- alpha-titanium [P63/mmc], (0001) surface, 4.6 Å slab: LDA DOS within ~0.2 eV of E_F 2.053 states/eV per atom
- MnFePdSi [F-43m], (110) surface, 4.1 Å slab: PW91 (remark: doubtful: it includes the strain energy of another functional's geometry) specific surface energy 1.50 J m⁻²
- CoNiSi4 [R-3m], neutral Co on the Ni site, 24-atom host supercell, chemical potentials taken from the elemental phases: MACE-MPA-0 (machine-learned potential) defect formation energy -0.39 eV
- zinc-blende indium(III) nitride: r²SCAN lattice constant a 5.005 Å; vs experiment: a = 4.98 Å (cubic, 300 K)
- Lu4Pt2CoNiSb4 [R3m]: PBEsol (remark: doubtful: the cell and its end members may not have kept one structure) mixing energy relative to Lu2PtNiSb2 and Lu2PtCoSb2 in the R3m structure -2.194 meV/atom
- In4BrClI2 [Cm]: PET-OMat-S (machine-learned potential) Hill shear modulus 4.60 GPa, modulus of elasticity (Hill average) 12.05 GPa, max. Γ phonon freq. (computed cell) 112.1 1/cm, mixing energy relative to In2ClI and In2BrI in the C2/m structure 1.630 meV/atom, ν (Hill average) 0.309, polycrystalline P-wave velocity 1.876 km/s
- B1 lead sulphide, (110) surface, 8.5 Å slab: LDA valence band maximum below the vacuum level 4.76 eV; vs experiment: PbS (Fm-3m): ionisation energy = 5 eV (photoemission threshold)
- Cs2AlGaS4 [C2]: SevenNet-l3i5 (machine-learned potential) transverse elastic wave velocity in the polycrystal 1.356 km/s, Debye temperature Θ_D from the average sound velocity 140.7 K
- spinel cadmium gallium oxide, neutral missing Ga atom, 28-atom host supercell, chemical potentials taken from the elemental phases: AM05 (remark: doubtful: it includes the strain energy of another functional's geometry) defect formation energy 9.21 eV
- CoNiSi2 [Pmc21], Sn dopant on a Si site (next to 4 Co, 2 Ni and 2 Si), 1 of 16 replaced: r²SCAN DOS within ~0.4 eV of E_F 0.303 states/eV per atom
- NbWS2Se2 [P3m1], neutral Se on the W site, supercell of 24 atoms: PW91 DOS within ~0.4 eV of E_F 0.510 states/eV per atom
- Hf2MoSiC4 [P3m1]: LDA DOS within ~0.4 eV of E_F 0.526 states/eV per atom
- Ga5PAs4 [Cm], neutral Ga vacancy (site 2 of 5), 30-atom cell: PBE (remark: doubtful) total spin moment per cell 0.443 μB, highest spin magnetic moment among all atomic sites 0.074 μB
- YScInN3 [I4mm], Si substituting for N (next to 4 In, 1 Sc and 1 Y), 1 in 15: rev-vdW-DF2 calculated ε(lowest unoccupied) − ε(highest occupied) 0.000 eV
- Pt3Pd2 [R-3m], (10-11) surface, 4.8 Å slab: PBE workfunction 5.47 eV
- LaTi2TaO8 [I-4m2]: PBE calculated direct band gap 2.636 eV